Calculated properties

| crystal | symmetry | system | method | remark | ionization potential [eV] |
|---|---|---|---|---|---|
| (010) Ga2SSeTe surface | Cm | d_slab = 3.9 Å | hybrid DFT (HSE06) | - | 6.14 |
| AsP | C2/m | sheet, 1 layer | mBEEF | - | 6.24 |
| BaScIrO6 | P312 | (11-20) surface, 5.3 Å film | DFT (PBEsol) | - | 5.95 |
| (001) PbSn2S2Se surface | Cmc2_1 | d_slab = 8.8 Å | DFT (r2SCAN) | - | 4.80 |
| CsO3Br | R3m | (11-20) surface, 9.7 Å film | HISS+SOC | - | 7.99 |
| W2S3Te | C2/m | two-dimensional structure, 2L | DFT (LDA) | - | 4.52 |
| (001) CdAs2 surface | P4_12_12 | d_slab = 15.5 Å | DFT (r2SCAN) | - | 4.77 |
| Bi2In3SbTe9 | Cm | two-dimensional structure, 2L | r2SCAN+D3(BJ) | doubtful | 5.31 |
| (11-20) Y2LuScO6 surface | P-6m2 | d_slab = 3.6 Å | DFT (PBEsol) | - | 5.37 |
| (110) NiNbO4 surface | I4_1md | d_slab = 9.3 Å | DFT (PBEsol) | - | 6.95 |
| AgCd2AlO4 | I-42m | (100) surface, 10.1 Å film | DFT (PBEsol) | - | 6.80 |
| (100) BaMg2O3 surface | Immm | d_slab = 7.1 Å | HISS | - | 5.90 |
| (010) GaAlN2 surface | Pna2_1 | d_slab = 6.3 Å | DFT (r2SCAN) | - | 6.03 |
| (010) Bi3SbSe6 surface | P2_1/m | d_slab = 8.2 Å | DFT (r2SCAN) | - | 5.39 |
| (11-20) MgCd3STe3 surface | R3m | d_slab = 8.9 Å | hybrid DFT (HSE06) | - | 6.09 |
| (010) In5N2P3 surface | Cm | d_slab = 5.8 Å | r2SCAN+D4 | - | 5.32 |